Computed values

La2Co4SiGeN2 (Amm2) | DFT-PBEsol | LaCo2GeN–LaCo2SiN mixing energy (Cmcm endmembers as reference) -0.142 meV atom⁻¹ | polycrystalline Poisson's ratio ν (Hill average) 0.296 | longitudinal sound speed in the polycrystalline material 5.889 km s⁻¹ | polycrystalline shear wave velocity 3.171 km s⁻¹ | θ_D from the mean sound velocity 439.2 K